Calculated properties

- Si(100)-(2×1), with one H on each dimer atom, band of the skeletal bend at N bonded to two C and Si (mixed with the motion of the slab's own bonds; one mode per cell) at the reacting site after the step Si-H* + Hf(NEtMe)4 → Si-NEtMe* + HfH(NEtMe)3, 1.2 nm² cell: GGA-PBEsol (remark: the product may have lower forms; less sure, as it couples to atoms that were held) ω_harm 422 cm-1
- α-cristobalite SiO2(101) with 2.4 OSiMe3 and 2.4 OH per nm², band of the O-H stretch of weakly hydrogen-bonded OH bonded to Si (one mode per cell), 1.6 nm² cell: rev-vdW-DF2 (remark: such values missed their lab check in r2SCAN+rVV10; one of several forms of this termination) ω_harm 3665 cm-1
- InP (indium(III) phosphide), Be–H complex (Be_In–H_i), charge 0, C3v symmetry, local vibrational mode: the 5th highest of 7 found about its light atoms, in a phonon gap: r²SCAN (remark: its lab check passed, but had no case like this; further local modes may be missing) harmonic vibrational wavenumber 262 cm-1
- HfZrO4 (HZO) [Pc], F–H complex (F_O–H_i), polar orthorhombic phase, Hf and Zr in alternate (001) planes, charge -2, at a 3-fold site of O, C1 symmetry, local vibrational mode: the 2nd highest of 3: PBEsol at r²SCAN's lattice ω_harm (96-site cell, 1 k-point) 1262 cm-1
- alpha-Al2O3 [R-3c], C on O's site, charge 0, C2 symmetry, local vibrational mode: the only one: r²SCAN (remark: its lab check passed, but had no case like this; may lie within the host's longitudinal optical band) harmonic vibrational wavenumber 910 cm-1, harmonic vibrational wavenumber after ¹²C → ¹³C isotopic substitution of the defect's C 886 cm-1
- monoclinic HfO2 [P21/c], C on O's site next to interstitial H, charge +1, at a 3-fold site of O, C1 symmetry, local vibrational mode: the 2nd highest of 3, a bend or wag of H across its bond to C: RPBE at r²SCAN's lattice harmonic vibrational wavenumber 1329 cm-1
- C (carbon) [Fd-3m], vacancy–H complex (Vac_C–H_i), charge -1, C3v symmetry, local vibrational mode: the highest of 2, mainly a stretch of C-H: RPBE at r²SCAN's lattice harmonic vibrational wavenumber 3031 cm-1
- zircon-type hafnium orthosilicate, F dopant on an O site, charge +1, Cs symmetry, local vibrational mode: the only one, mainly a stretch of Si-F, in a phonon gap: r²SCAN (remark: its lab check passed, but had no case like this; may lie within the host's longitudinal optical band) harmonic vibrational wavenumber 702 cm-1
- 4H-silicon carbide, B–O complex (B_C–O_i), 4H polytype, charge -1, Cs symmetry, local vibrational mode: the 2nd highest of 2: RPBE at r²SCAN's lattice (remark: may lie within the host's longitudinal optical band) harmonic vibrational wavenumber 962 cm-1
- β-Si3N4(0001) with NH2 and NH coverages of 6.0 and 6.0 nm⁻², band of the bend of NH bonded to two Si (the higher in wavenumber of 2 such; one mode per cell) at the reacting site before the step N-H* + Hf(NEtMe)4 → N-Hf(NEtMe)3* + HNEtMe, cell area 1.5 nm²: r²SCAN+rVV10 (remark: such values missed their lab check in r2SCAN+rVV10) ω_harm 1221 cm-1, harmonic wavenumber with deuterium substituted for hydrogen 1052 cm-1
- gaseous RuFCl2⁺, triplet, cation of: dichlorofluororuthenium: ωB97X-D3(BJ) (remark: a ground state's spin is unsure) ω_harm (mode 1 of 6, numbered by increasing wavenumber) 78 cm-1, ω_harm (mode 2 of 6, numbered by increasing wavenumber) 129 cm-1, ω_harm (mode 3 of 6, numbered by increasing wavenumber) 169 cm-1, ω_harm (mode 4 of 6, numbered by increasing wavenumber) 492 cm-1, ω_harm (mode 5 of 6, numbered by increasing wavenumber) 527 cm-1, ω_harm (mode 6 of 6, numbered by increasing wavenumber) 793 cm-1
- bare AlN(10-10), band of the antisymmetric Al-N stretch of N bonded to two Al and Mo (mixed with the skeletal bend at Mo bonded to Cl, N and two O; one mode per cell) at the reacting site after the step MoO2Cl2 → MoO2Cl* + Cl*, cell area 0.9 nm²: r²SCAN+rVV10 (remark: the product may have lower forms) ω_harm 710 cm-1
- InGaZnO4 (IGZO) [P2/m], N dopant on an O site, Ga and Zn ordered in rows, charge -1, Cs symmetry, local vibrational mode: the 2nd highest of 2: PBEsol at r²SCAN's lattice (remark: its lab check passed, but had no case like this; may lie within the host's longitudinal optical band) harmonic vibrational wavenumber 683 cm-1
- cubic yttria, H at an interstitial site, charge -1, C3 symmetry, local vibrational mode: the highest of 2, 2-fold degenerate: PBEsol at r²SCAN's lattice harmonic vibrational wavenumber 1086 cm-1
- pristine Ru(0001), band of the umbrella of CH3 bonded to C (one mode per cell) at the reacting site after the step EtSH → SEt* + H* (EtSH dissociates at a bond to H), cell area 1.0 nm²: GGA-PBEsol (remark: such values missed their lab check in r2SCAN+rVV10; the product may have lower forms) ω_harm 1331 cm-1
- gaseous TaCl2Br⁺, doublet, cation of: bromodichlorotantalum: ωB97X-D3(BJ) ω_harm (mode 1 of 6, numbered by increasing wavenumber) 30 cm-1, ω_harm (mode 2 of 6, numbered by increasing wavenumber) 84 cm-1, ω_harm (mode 3 of 6, numbered by increasing wavenumber) 103 cm-1, ω_harm (mode 4 of 6, numbered by increasing wavenumber) 328 cm-1, ω_harm (mode 5 of 6, numbered by increasing wavenumber) 468 cm-1, ω_harm (mode 6 of 6, numbered by increasing wavenumber) 485 cm-1
- GaN (gallium(III) nitride), Ca–Li complex (Ca_Ga–Li_Ga), charge -2, Cs symmetry, local vibrational mode: the 2nd highest of 5 found about its light atoms, mainly a stretch of N-Li, in a phonon gap: PBEsol at r²SCAN's lattice (remark: its lab check passed, but had no case like this; the defect has a further local mode, which wasn't calculated; further local modes may be missing) harmonic vibrational wavenumber 486 cm-1